First-principles data

Q: What does r2SCAN on r2SCAN+rVV10 geometries give for the reaction Si-C + CH3OH → Si-OCH3 + H-C of one molecule with one Si-C bond in SiOCN glass (H atomic fraction 11%, model stoichiometry Si40O40N18C10H14) (arithmetic mean across 3 typical bonds) (remark: barely checked against measurements; the glass is a bond-switching model; probably about 0.2 eV too low, to judge by coupled cluster on molecules)?
A: The TS energy (relative to the isolated molecule and bare glass) is 2.66 eV and the activation energy relative to the molecule's lowest-energy state next to the bond is 2.83 eV.